Calculated properties

| Formula | Case | Method | Remark | Gallium-71 quadrupolar coupling C_Q [MHz] |
|---|---|---|---|---|
| amorphous InGaZnO4 | Ga atom (bonded to 5 O; 3.78 Å from the defect) at an O vacancy holding two H (charge 0; as two H on metals; the missing O was bonded to 2 Ga and 1 Zn; nearest metals Ga at 1.9 Å, Zn at 2.1 Å, Ga at 2.5 Å, Ga at 3.1 Å and Zn at 3.4 Å) | HSE06 on r2SCAN geometries | such values missed their lab check; a learned potential made the glass | 8.8 |